Compound & System & Theory & Remark & Result \\
\hline
SiH$_{3}$SiH$_{2}$ adsorbed on a CoSi$_{2}$(111) slab, Si-terminated and precovered with 3.4 EtCp per nm² & cell cross-section 1.49 nm^2 & rev-vdW-DF2 & the layer has a lower arrangement that the search missed & nearest-neighbour Si_ads–Co_surf distance 2.27 Å; shortest bond from adsorbate Si to surface Si 2.48 Å; nearest-neighbour H_ads–Si_surf distance 1.71 Å; length of the longest Si-H bond within the adsorbed species 1.72 Å; adsorbate Si–Si bond length 2.38 Å \\
Si$_{2}$H$_{6}$ adsorbed on a Co/Si-terminated CoSi(100) slab already carrying 1.3 iPr-amd per nm² & 1.56 nm² cell, iPr-amd: N,N'-diisopropylacetamidinate & rev-vdW-DF2 & it may split as it lands & nearest-neighbour Si_ads–Co_surf distance 2.29 Å; nearest-neighbour H_ads–Co_surf distance 1.52 Å; length of the longest Si-H bond within the adsorbed species 1.82 Å; adsorbate Si–Si bond length 2.41 Å \\